First-principles data

a-InGaZnO₄, initially bare, after adding HBr at 1.7 nm⁻², recoil ejection of Br from the surface, one trajectory with 4.917 eV imparted along the outward normal to Br lying 0.52 Å below the uppermost atom and held to the surface by 1 Br-Ga bond, 1.16 nm² surface cell at 0 K / r2SCAN molecular dynamics (remark: a learned potential made the glass) / magnetic moment within the Br's atomic spheres (at 16.3 fs) 0.00 μB / magnetic moment within the Br's atomic spheres (at 32.8 fs) 0.00 μB / magnetic moment within the Br's atomic spheres (at 52.3 fs) 0.00 μB / magnetic moment within the Br's atomic spheres (at 76.3 fs) 0.00 μB / magnetic moment within the Br's atomic spheres (at 104.8 fs) 0.34 μB / magnetic moment within the Br's atomic spheres (at 139.3 fs) 0.41 μB
reconstructed bare monoclinic HfO₂(001) with O then replaced by 2 Br at 0.9 per nm², recoil ejection of Br from the surface, outward normal impulse on the bromine atom, bound to the surface via 3 hafnium neighbors and recessed 0.69 Å from the highest atom, recoil energy 6.328 eV, one trajectory in a 1.06 nm² cell at 0 K / r2SCAN molecular dynamics / magnetic moment within the Br's atomic spheres (at 14.59 fs) 0.00 μB / magnetic moment within the Br's atomic spheres (at 27.07 fs) 0.00 μB / magnetic moment within the Br's atomic spheres (at 43.81 fs) 0.00 μB / magnetic moment within the Br's atomic spheres (at 61.81 fs) 0.00 μB / magnetic moment within the Br's atomic spheres (at 82.81 fs) 0.00 μB / magnetic moment within the Br's atomic spheres (at 106.81 fs) 0.00 μB